DFT results

Task: estimate the PBE0-D3(BJ)//ωB97X-D3(BJ) result for gaseous 4-NCC6H4NH2 (name: 4-aminobenzonitrile).
Answer: IP_vert 8.28 eV and adiabatic ionisation potential (AIP) 8.04 eV

Task: estimate the ωB97M-V//ωB97X-D3(BJ) result for gaseous BiF (name: bismuth monofluoride) (remark: not checked against measurements).
Answer: IP_vert 8.38 eV, adiabatic ionisation potential (AIP) 8.35 eV, VEA 1.32 eV, adiabatic electron affinity (AEA) 1.46 eV and vertical electron detachment energy of the anion 1.48 eV